Calculated properties

rev-vdW-DF2 gives Co(CO)3(NO) on a (2×2)-O overlayer at hcp hollows on Ru(0001), θ_O = 1/4 ML (not dissociated, surface concentration 0.99E14 cm-2) a shortest adsorbate–surface Co–Ru distance of 2.62 Å.